DFT results

AM05 gives the (101) face of NiAuIn4 [P4/mmm, #123] (7.3 Å film) a computed band gap of 0.00 eV.

GGA-PBEsol gives the (11-20) face of Sc2CS [P63/mmc, #194] (3.4 Å film) an electron affinity of 2.79 eV.

PET-MAD-S 1.6 (machine-learned potential) predicts that a Ti atom occupying a Zr lattice site (TiZr) in CaZrP2 [R-3m, #166] (1 in 7) has a substitution energy of 1.04 eV.

r2SCAN+D3(BJ) predicts that the (100) face of ScIn2AlN4 [I-4, #82] (7.2 Å film) has a computed band gap of 0.00 eV.

DFT-LDA predicts that a Pb atom occupying an In lattice site (PbIn) in ordered Mg2.5Zn0.5In [C2/m, #12] (1 in 8) (remark: doubtful: it includes the strain energy of another functional's geometry) has a substitution energy of 0.03 eV.

r²SCAN gives Sc8BiSbSe6 [Cmmm] a formation energy of -1.57 eV/atom.

HSE gives the (11-20) face of SrPtTeO6 [P312, #149] (10.5 Å film) a computed smallest direct gap of 2.288 eV.

DFT-LDA predicts that an In atom occupying a Ge lattice site (InGe) (site 1 of 5) in Sn2Ge6Se7Te [Cm, #8] (1 in 12) has a computed widest gap near the Fermi level of 0.364 eV and a computed gap between filled and empty levels of 0.000 eV.

rVV10 gives a two-dimensional (2D) nanosheet of In2SSeTe [Cm, #8] (1 layer) a density of states within about 0.2 eV of the Fermi level of 0.152 states/eV per atom.

r2SCAN+SOC predicts that a Sb atom occupying a Ta lattice site (SbTa) in L12 TaCo3 (1 in 8) has a density of states within about 0.4 eV of the Fermi level of 0.849 states/eV per atom.

HSE gives the (010) face of Sr2Bi2O2Se3 [C2/m, #12] (4.1 Å film) an ionization energy of 5.64 eV.

HSE12 predicts that the (110) face of Au2Zn2Al [Cmc21, #36] (12.5 Å film) (remark: doubtful: it includes the strain energy of another functional's geometry) has a surface energy of 1.08 J/m2.